With PBEsol, we obtain for a (10-11) slab of Co7Ti6 (space group R-3m, #166) (t_film = 12.1 Å) (remark: doubtful: two programs disagree under PBEsol) a max. atomic spin moment ms of 0.566 μ_B.
With r²SCAN+D3(BJ), we obtain for a 2D slab of AsO3Sb (space group P2_1/c, #14) (thickness of 2 layers) an ionization energy of 6.08 eV.
With r2SCAN, we obtain for MnPd3Pt2 (space group C2, #5) (remark: not the ground state) a mean bond length at the Pt site for 12-fold coordination of 2.767 Å and a mean bond length at the Pd site for 12-fold coordination of 2.769 Å.
With r2SCAN, we obtain for MoNi4Ru4W (space group Amm2, #38) a DOS within ~0.4 eV of EF of 1.186 states/eV per atom, a Hill-averaged shear modulus GH of 108.8 GPa, a Young's modulus E in the Hill approximation of 288.6 GPa, a ΔH_mix relative to MoRu2Ni2 (I4mm) and WRu2Ni2 (I4mm) of -0.444 meV/atom, a VRH Poisson's ratio of 0.326 and a longitudinal sound speed in the polycrystalline material of 5.947 km/s.
With r2SCAN, we obtain for BaCa3H4Mg4P4 (space group I4mm, #107) a hole effective mass (harmonic mean over directions) of 1.093 m0 and a ΔH_mix relative to BaMgPH (P4/nmm) and CaMgPH (P4/nmm) of 12.87 meV/atom.
With PBEsol, we obtain for antimony on the niobium site in 2H-NbS2 (space group P6_3/mmc, #194) (1 out of 8) a DOS within ~0.4 eV of EF of 0.612 states/eV per atom.
Calculations on a (110) slab of CoGe2Ir (space group P4/mmm, #123) (t_film = 6.2 Å) with PBEsol yield a workfunction of 4.89 eV.
Calculations on a neutral selenium-site vacancy (site 7 of 10) in Se10Sn2TiZr2 (space group P3m1, #156) (45-atom host supercell, chemical potentials taken from the elemental phases) with MACE-MPA-0+D3(BJ) (machine-learned potential) yield a formation energy of 1.31 eV.
With r2SCAN, we obtain for NbVSb4 (space group Cm) a computed E_gap of 0.00 eV.
With r2SCAN, we obtain for a (101) slab of Hf5Ru4V (space group P4/mmm, #123) (t_film = 12.6 Å) (remark: not the ground state; doubtful) a DOS within ~0.2 eV of EF of 0.575 states/eV per atom.
Calculations on boron on the carbon site in C2CuRb (space group P4_2/mmc, #131) (1 out of 16) with HSE06 yield a total magnetic moment per cell of 1 μ_B and a max. atomic spin moment ms of 0.193 μ_B.
With vdW-DF2, we obtain for a neutral Sb-on-Pd antisite (site 1 of 3) in Ba2MgPd4Sb3 (space group P-4m2) (40-atom cell) a DOS within ~0.4 eV of EF of 0.447 states/eV per atom.
With r²SCAN+D4+SOC, we obtain for arsenic on the antimony site in KNaRbSb (space group P-3m1, #164) (1 out of 8) a substitution energy of 0.39 eV.
Calculations on a 2D slab of Se12Ta7 (space group C2/m, #12) (1 layer thick) with r²SCAN+D3(BJ) yield an energy of cleavage of 0.51 J m⁻².
Calculations on Au3Cu2 (space group Fmmm, #69) with vdW-DF3-opt2 yield a mean atomic volume of 15.1 Å3/atom.
With HSE06, we obtain for a (001) slab of Ta (space group Im-3m, #229) (t_film = 4.9 Å) (remark: doubtful: it includes the strain energy of another functional's geometry) a γ_surf of 2.65 J m⁻². Experiment gives Ta (Im-3m) a mean surface energy of 2.5 J/m² (at the melting point).
Calculations on a (100)-oriented film of AgBaCuSb2 (thickness t ≈ 7 Å (ordered-cell indices), Li substitution at the outermost Cu sites) with HSE06 yield a computed E_gap of 0.00 eV.
Calculations on a neutral nickel-site vacancy in 2H-AgNiO2 (space group P6_3/mmc, #194) (supercell of 32 atoms) with HISS yield a total magnetic moment per cell of 4 μ_B.
With HSE06, we obtain for Zn substituting for Al (site 1 of 2) in ScInAl2N4 (space group Pmm2) (1 in 8) a computed highest occupied to lowest unoccupied eigenvalue gap of 0.000 eV.
With r²SCAN+SOC, we obtain for Bi substituting for Zr (site 1 of 2) in Zr2Ti3NbN6 (space group P3m1) (1 in 8) a DOS within ~0.4 eV of EF of 0.382 states/eV per atom.
Calculations on AsIn5PSb3 (space group Imm2, #44) with r2SCAN yield a cell length a of 4.485 Å, a b of 4.485 Å, a cell parameter along the c axis of 31.64 Å, a crystallographic density Dx of 5.454 g/cm³, a mean nearest-neighbour distance of 2.717 Å and a shortest interatomic contact of 2.630 Å.
Calculations on a neutral nitrogen-site vacancy in B3LiN6Sr4 (space group Im-3m, #229) (supercell of 28 atoms) with r²SCAN+D3(BJ)-ATM yield a total magnetic moment per cell of 1 μ_B and a max. atomic spin moment ms of 0.086 μ_B.
With PBEsol, we obtain for nitrogen on the oxygen site in ClH2LiO (space group Pmma, #51) (1 out of 8) a total magnetic moment per cell of 1 μ_B and a max. atomic spin moment ms of 0.293 μ_B.
With r2SCAN, we obtain for a neutral copper antisite on the aluminum site (site 3 of 3) in Al5Cu (space group P-3m1, #164) (supercell of 24 atoms) a DOS within ~0.4 eV of EF of 0.375 states/eV per atom.